| compound | space group | case | method | hole eff. mass (directional harmonic avg.) [m₀] |
|---|---|---|---|---|
| Ga3P2As | P3m1 | +5.4% shear deformation between [1-100] and [0001] | GLLB-SC | 0.212 |